Calculated properties

compound; space group; functional; formation energy [eV atom⁻¹]
K3PS3; R3m; r2SCAN; -1.11